Task: estimate the PBEsol+U+D3(BJ) result for Rb4CuAu3O8 (Cm) (remark: doubtful: it includes the strain energy of another functional's geometry).
Answer: energy of mixing from RbCuO2 and RbAuO2 in the Cmcm structure 5.242 meV/atom